DFT-PBEsol predicts that Cs2NaNiF6 (space group Fm-3m) has a magnetic moment of 0.1 μB/atom.
DFT (r2SCAN) predicts that wüstite (FeO) (+1.6% isotropic strain within the (111) plane) has a magnetic moment of 2.0 μB/atom.
DFT-PBE predicts that Co3Ni2Pd (space group P3m1, no. 156) has a magnetic moment of 1.1 μB/atom.
DFT-PBEsol predicts that CeCu2GeSi (space group I4mm, no. 107) (+1.6% isotropic strain within the (100) plane) has a magnetic moment of 0.1 μB/atom.
PBE+D3(BJ) gives NbTi2ReS8 (space group P3m1) (on the lattice of NbW2ReS8) (remark: doubtful) a magnetic moment of 0.0 μB/atom.
PBE+U gives NiO3Sn (space group R-3, no. 148) a magnetic moment of 0.0 μB/atom.
LDA+U predicts that rhodochrosite (CMnO3) (-0.5% isotropic strain within the (10-10) plane) has a magnetic moment of 0.0 μB/atom.
DFT (r2SCAN) gives Mn3Ni2PtSb3 (space group P3m1, no. 156) a magnetic moment of 1.4 μB/atom.
DFT (r2SCAN) predicts that CoMnNiPd (space group P4mm, no. 99) has a magnetic moment of 1.7 μB/atom.
DFT-PBE gives BiO2Tb2 (space group I4/mmm, no. 139) a magnetic moment of 2.4 μB/atom.
DFT-PBEsol predicts that CoFeNi2 (space group Pmma, no. 51) has a magnetic moment of 1.3 μB/atom.
SCAN gives Cd2CuMgO4 (space group Amm2, no. 38) a magnetic moment of 0.1 μB/atom.
r2SCAN+rVV10 predicts that CoMn2O6Sn (space group R3, no. 146) has a magnetic moment of 1.1 μB/atom.
DFT (LDA) predicts that Fe9Pd2Pt (space group Cmmm, no. 65) (sheared by +5.4% between the [100] and [010] axes) has a magnetic moment of 1.9 μB/atom.
DFT (r2SCAN) predicts that Cl2Ti (space group Fm-3m, no. 225) has a magnetic moment of 0.7 μB/atom.
DFT-PBE predicts that Fe2Mn (space group P-3m1, no. 164) (-1.5% isotropic strain within the (10-10) plane) has a magnetic moment of 1.7 μB/atom.